Computed values

crystal	symmetry	theory	formation energy from the elements [eV/atom]
CrRuIrO6	P42nm	r2SCAN	-1.45
orthorhombic Eu$_{4}$Cr$_{2}$N$_{5}$H$_{3}$	Pmmm	r2SCAN	-0.90
double perovskite Ba$_{2}$CaIrO$_{6}$	-	r2SCAN+rVV10	-2.46
TbPt2Zn	P63/mmc	PBE	-0.96
rhombohedral BaMg$_{4}$GeSb$_{2}$	R$\bar{3}$m	HSEsol	-0.69
tetragonal Hf$_{5}$CuAu$_{4}$	P4/n	PBE	-0.47
KOsCl6	F-43m	r2SCAN+rVV10	-1.12
monoclinic Rb$_{2}$MgF$_{6}$	P2/m	PBE0	-2.50